DFT results

Task: estimate the r2SCAN-D4//ωB97X-D3(BJ) result for the gas-phase dissociative electron attachment e⁻ + OPh → Ph + O⁻ (parent molecule: phenoxyl radical) (remark: not checked against measurements).
Answer: thermodynamic threshold energy at 0 K 3.98 eV

Q: What does CCSD(T)//ωB97X-D3(BJ) give for the reaction Si(CF3)Cl(g) + e⁻ → Si(CF3)⁺(g, rearranged) + Cl⁻(g) + e⁻ (remark: not checked against measurements)?
A: The thermodynamic threshold energy at 0 K is 7.50 eV.